{"compound": "HfZrTiTe6", "space_group": "Cm, monoclinic", "system": "ε_[010] = -1%, uniaxial", "method": "r2SCAN+D3(BJ)", "longest Zr bond length in the first coordination shell [Å]": 2.911, "average Poisson strain [%]": 0.232}
{"compound": "ZrSeTe", "space_group": "C2/m, monoclinic", "system": "ε_[010] = +0.8%, uniaxial", "method": "r2SCAN+D3(BJ)", "longest Zr bond length in the first coordination shell [Å]": 2.922, "average Poisson strain [%]": -0.156}
{"compound": "Zr2TiBi", "space_group": "Cmcm, orthorhombic", "system": "ε_[001] = -1.5%, uniaxial", "method": "DFT-PBEsol", "longest Zr bond length in the first coordination shell [Å]": 3.395, "average Poisson strain [%]": 0.691}
{"compound": "HfZr6In", "space_group": "Amm2, orthorhombic", "system": "ε_[001] = -0.8%, uniaxial", "method": "DFT-r2SCAN", "longest Zr bond length in the first coordination shell [Å]": 3.284, "average Poisson strain [%]": 0.260}